{"compound": "O dangling bond (backed by two Al) with F in place of the O near the interface of amorphous Al2O3 on monolayer WSe2", "system": "1.3 Å into the a-Al2O3 from interface 1", "method": "HSE06+D3(BJ)", "remark": "one site in one model; shallow levels aren't counted", "stable charge state across the band gap of monolayer WSe2 [e]": 0.00}